At the DD-r²SCAN level, the carbon interstitial in monoclinic HfO2 [P2_1/c, #14] (net magnetization 0 μB (q = 0), 1 μB (q = -1), metastable geometry for q = 0) (remark: a lower electronic state was found; one charge is never the lowest (negative U); such values missed their lab check) shows a vertical emission energy if radiative (electron capture at charge 0) of 0.94 eV and a vertical photoionization energy (electron release from charge -1) of 4.01 eV.